{"compound": "CaC2-type barium peroxide", "system": "holes", "method": "PBEsol on HSE06 bands + spin-orbit coupling", "remark": "At their thermal speed the carriers would travel less than 0.5 nm between collisions, so transport in bands, which the calculation assumes, doesn't hold", "highest phonon energy [meV]": 110}
{"compound": "titanium diantimonide", "space_group": "I4/mcm", "method": "r2SCAN", "highest phonon energy [meV]": 34}
{"compound": "Sr2Pd4ZnSi3", "space_group": "P-4m2", "method": "r2SCAN", "highest phonon energy [meV]": 37}
{"compound": "SrPtSi3", "space_group": "I4mm", "method": "r2SCAN", "highest phonon energy [meV]": 48}
{"compound": "Al2NiSc", "space_group": "Cmcm", "method": "r2SCAN", "highest phonon energy [meV]": 48}
{"compound": "SnAuY", "space_group": "P6_3mc", "method": "r2SCAN", "highest phonon energy [meV]": 23}
{"compound": "Ag2Ca", "space_group": "Imma", "method": "r2SCAN", "highest phonon energy [meV]": 24}
{"compound": "Ho2CdGe2", "space_group": "P4/mbm", "method": "r2SCAN", "highest phonon energy [meV]": 31}
{"compound": "Nb4NiP", "space_group": "P4/mcc", "method": "r2SCAN", "highest phonon energy [meV]": 47}
{"compound": "ordered Hf0.25Ti0.75N", "space_group": "Cmmm", "method": "r2SCAN", "highest phonon energy [meV]": 78}
{"compound": "Au5Sr", "space_group": "P6/mmm", "method": "PBEsol + spin-orbit coupling", "highest phonon energy [meV]": 24}
{"compound": "Sc4RuPd3", "space_group": "P4/mmm", "method": "r2SCAN", "highest phonon energy [meV]": 38}
{"compound": "ditungsten nitride", "space_group": "P6_3/mmc", "method": "r2SCAN", "highest phonon energy [meV]": 76}
{"compound": "IrNiTi", "space_group": "P6_3/mmc", "method": "PBEsol + spin-orbit coupling", "highest phonon energy [meV]": 40}
{"compound": "NbTi3N4", "space_group": "Pm-3m", "method": "r2SCAN", "highest phonon energy [meV]": 80}
{"compound": "LiNi2Sn", "space_group": "Fm-3m", "method": "PBEsol + spin-orbit coupling", "highest phonon energy [meV]": 51}
{"compound": "ordered TiGe0.5Si0.5", "space_group": "Amm2", "method": "r2SCAN", "highest phonon energy [meV]": 51}
{"compound": "Bi6Rh7La4", "space_group": "Im-3m", "method": "r2SCAN", "highest phonon energy [meV]": 21}
{"compound": "HgSb2", "space_group": "P-3m1", "method": "PBEsol + spin-orbit coupling", "highest phonon energy [meV]": 19}
{"compound": "SnPd5Si", "space_group": "P4/mmm", "method": "r2SCAN", "highest phonon energy [meV]": 44}
{"compound": "GaZn3Ca2", "space_group": "Cm", "method": "r2SCAN", "highest phonon energy [meV]": 27}
{"compound": "Nb3P", "space_group": "P4_2/n", "method": "PBEsol", "highest phonon energy [meV]": 49}
{"compound": "Ga2Ni3Sc", "space_group": "P6_3/mmc", "method": "r2SCAN", "highest phonon energy [meV]": 34}
{"compound": "Zr8RhPd3", "space_group": "P4/mmm", "method": "r2SCAN", "highest phonon energy [meV]": 29}